DFT results

| Crystal | System | Theory | Remark | Result |
|---|---|---|---|---|
| amorphous indium-gallium oxide (1:5 In:Ga) | Ga atom (bonded to 4 O; 3.91 Å from the defect) (the higher in coupling of 2 such) at an O vacancy (charge +2; the missing O was bonded to 3 Ga; nearest metals Ga at 1.9 Å, Ga at 1.9 Å, Ga at 2.0 Å, Ga at 3.5 Å and Ga at 3.6 Å) | r2SCAN | such values missed their lab check; a learned potential made the glass; the sign means little, as η is near 1 | quadrupole coupling C_Q of ⁷¹Ga -13.8 MHz; field-gradient asymmetry η 0.95 |
| amorphous gallium-zinc oxide (2:1 Ga:Zn) | Ga atom (bonded to 4 O; 3.33 Å from the defect) at interstitial H (charge -1; as a hydroxyl; nearest metals Ga at 2.4 Å, Zn at 2.5 Å, Zn at 3.1 Å, Ga at 3.1 Å and Zn at 3.2 Å) | LAK on r²SCAN geometries | such values missed their lab check; a learned potential made the glass; it may ionize in a larger cell; metals trap two of the electrons | quadrupole coupling C_Q of ⁷¹Ga 29.1 MHz |
| amorphous indium gallium zinc oxide with an atomic ratio of In:Ga:Zn = 4:1:1 | Ga atom (bonded to 5 O at 1.86 to 2.09 Å), quenched sample no. 7, free of defects | r²SCAN with semicore states | such values missed their lab check; a learned potential made the glass; the sign means little, as η is near 1 | quadrupole coupling C_Q of ⁷¹Ga 27.6 MHz |
| Ga2O3 (amorphous) | Ga atom (bonded to 4 O; 3.96 Å from the defect) at an O vacancy (charge 0; the missing O was bonded to 3 Ga; nearest metals Ga at 1.6 Å, Ga at 1.6 Å, Ga at 2.7 Å, Ga at 3.1 Å and Ga at 3.6 Å) | LAK on r²SCAN geometries | such values missed their lab check; a learned potential made the glass | quadrupole coupling C_Q of ⁷¹Ga -24.8 MHz |